## V8MnAl [P4/m]
r2SCAN results
mean atomic volume: 13.5 Å³ per atom

## AgPaO3 [R-3c], (11-26) surface
r2SCAN results
E_surf: 1.05 J/m²

## triclinic GaC2H6TeCl [P1, No. 1], zinc atom occupying a gallium lattice site
the study of a defect (r²SCAN+rVV10, against HSE06's band edges) results
defect formation energy for a midgap Fermi level, minimized over the allowed atomic chemical potentials: 0.53 eV

## tetragonal HgGaBS4 [I-4, No. 82]
HSE06+D3 results
theoretical E_g^dir: 2.88 eV
theoretical E_g^SOC: 2.63 eV
crystal density: 5.22 g cm⁻³
energy above the lowest-energy combination of other phases: -7 meV/atom

## rhombohedral MoB6O12 [R-3, No. 148]
r2SCAN results
bulk modulus: 47 GPa

## rhombohedral KCuSc2S4 [R3m, No. 160]
HSE06 results
theoretical bandgap energy: 2.00 eV

## rhombohedral InAlO3 [R-3, No. 148]
r2SCAN results
crystal density: 6.00 g cm⁻³
energy above the lowest-energy combination of other phases: 60 meV/atom
atomisation energy per atom: 5.42 eV atom⁻¹

## orthorhombic Sm2Ni2In [Cmmm, No. 65], (010) surface plane
r2SCAN results
remark: on the Sm side of (010), nearest to Ni and Sm
E_ads(dissociated CH4, adjacent fragments, r2SCAN): -0.42 eV

## BaLaPd2 [Pmmn]
a learned potential, on slabs that it relaxed and DFT didn't results
mean surface energy γ of the equilibrium morphology (slabs relaxed by ML force field, not by DFT): 0.61 J/m²
surface area share of the dominant form in the equilibrium morphology (slabs relaxed by ML potential, not DFT): 49 %
flatness of the equilibrium crystal shape from slabs relaxed with a machine-learning potential rather than DFT: 2.12
elongation of the equilibrium crystal shape from slabs relaxed with a machine-learned potential rather than DFT: 1.01
Wulff particle sphericity Ψ (surface slabs relaxed by a machine-learning force field, not DFT): 0.82

## tetragonal Li10Mg4MoN8 [I-4m2, No. 119]
HSEsol results
E_f: -0.69 eV atom⁻¹

## monoclinic PbPtI6 [C2/c, No. 15]
r²SCAN+rVV10 results
crystal density: 6.43 g cm⁻³
energy above the lowest-energy combination of other phases: 18 meV/atom
atomisation energy per atom: 2.60 eV atom⁻¹

## hexagonal OsZn2 [P63/mmc, No. 194]
r2SCAN results
theoretical bandgap energy: 0.00 eV